Task: estimate the MACE-MPA-0 (machine-learned potential) result for CaCuSbTe$_{3}$ (P2$_{1}$/m, #11) (remark: doubtful: it relaxed to a cell whose proportions differ from the given one's by over 8%).
Answer: formation energy per atom -0.58 eV atom⁻¹

Q: What does DD-r²SCANH give for Rb$_{3}$MnO$_{4}$ (I$\bar{4}$2m, #121) (pressure: 2 GPa)?
A: The magnetic moment is 0.25 μ_B/atom.

Q: What does LDA give for RbTe (Pbam, #55)?
A: The harmonic mean of the directional hole effective masses is 0.544 m_0.

Task: estimate the PBEsol result for CuHg$_{2}$InS$_{4}$ (Cm, #8) (-2.4% (100) biaxial strain).
Answer: total energy per atom referenced to zero strain 8.764 meV atom⁻¹ and mean in-plane normal stress in the tension-positive convention -2.470 GPa

Q: What does PBEsol give for RbAlS$_{2}$ (Immm, #71)?
A: The harmonic mean of the directional hole effective masses is 1.228 m_0 and the median optical excitation energy is 6.902 eV.

Task: estimate the SevenNet-l3i5 (machine-learned potential) result for Ca$_{2}$CuWO$_{6}$ (C2/m, #12).
Answer: frequency of the lowest Γ-point optical mode (negative values denote imaginary frequencies) -35.37 cm⁻¹

Q: What does SG4 give for Ag$_{2}$ZnSiS$_{2}$Te$_{2}$ (Pm, #6) (remark: doubtful: it includes the strain energy of another functional's geometry)?
A: The formation energy per atom is -0.19 eV atom⁻¹.

Task: estimate the N12 result for WRh (Pmma, #51).
Answer: theoretical E$_{gap}$ 0.00 eV
Experimentally, WRh (phase not stated) has a band gap of 0 eV (a metal, no gap).